Simulation summary

rhombohedral Cs2Pb2O3 (R-3m) was studied in r²SCAN0, where its calculated Eg^dir equals 2.878 eV.